Formula; System; Functional; Remark; Activation barrier from the separately adsorbed reactants [eV]
the reaction Ru(acac)2(CO)2* + H* → Ru(acac)(CO)2* + Hacac* on Ru(10-15); Hacac: acetylacetone (enol), acac: acetylacetonate; r2SCAN+rVV10//rev-vdW-DF2; "the same calculation in rev-vdW-DF2 missed its lab check; a lower path, on which other bonds change too, may exist; only an estimate, as no saddle converged"; 0.68
elementary step MoO₂I₂* + H* ⟶ MoO₂I* + HI* on H-precovered Mo(110) at 10.7 H per nm²; A = 1.12 nm²; RPBE//rev-vdW-DF2; "it may split as it lands; only an estimate, as no saddle converged"; 2.19
surface step CH₃CH₂C(O)CHCHCHCH* + O* → CH₃CHC(O)CHCHCHCH* + OH* on the (111) face of iridium; -; r2SCAN+rVV10//rev-vdW-DF2; "the same calculation in rev-vdW-DF2 missed its lab check; the barrier may be too low, as DFT didn't follow the whole path"; 0.89
the reaction Rh(acac)(cod)* + H* → Rh(cod)* + Hacac* on Rh(111); Hacac: acetylacetone (enol), acac: acetylacetonate, cod: 1,5-cyclooctadiene; RPBE//rev-vdW-DF2; "the path may rise further; a lower path, on which other bonds change too, may exist; only an estimate, as no saddle converged"; 1.29
the reaction Al(N(CH3)2)3* + TaBr5* → Al(N(CH3)2)3Br* + TaBr4* on Al-terminated Al3Ta(110); -; RPBE//rev-vdW-DF2; -; 1.19